Ni<sub>4</sub>Al(001) (I4/m), film 5.3 angstroms in thickness / PBEsol / work function: 4.94 eV
Fe<sub>4</sub>Ni<sub>5</sub>, (100)-oriented slab, approx. thickness: 11 Å, orientation: {110} (parent cubic basis), substitution: Mn for outermost Fe / HSE06 (remark: doubtful: the cells may be in different spin or electronic states, so their differences needn't come from the stated change) / work function: 3.78 eV
CoNi2InSb (P-6m2), (11-20) surface, 8.2 Å film / r²SCAN+rVV10 / work function: 4.57 eV
HfFeP(100) (Pnma), film 6.2 angstroms in thickness / MS-PBEl / work function: 4.58 eV
LaRhIn2 (Cmcm), (001) surface, 15.8 Å film / BEEF-vdW / work function: 4.12 eV
Co<sub>3</sub>Si(010) (Cmcm), film 11.0 angstroms in thickness / HSE06 (remark: doubtful) / work function: 4.33 eV
PtAu2 (P-3m1), (11-20) surface, 7.1 Å film / r2SCAN / work function: 5.06 eV
Ca2Pd6As3 (P-62m), (10-10) surface, 12.6 Å film / r2SCAN / work function: 3.89 eV
IrNi3Se8, sheet / PBEsol / work function: 5.25 eV
Mg<sub>2</sub>ScPd<sub>2</sub>(11-20) (P-3m1), film 9.0 angstroms in thickness / r²SCAN+SOC / work function: 3.71 eV
Ta<sub>3</sub>C<sub>2</sub>(10-11) (R-3c), film 9.0 angstroms in thickness / PBEsol / work function: 3.74 eV
RhIr2Te6 (C2/m), (110) surface, 7.9 Å film / PBEsol / work function: 4.93 eV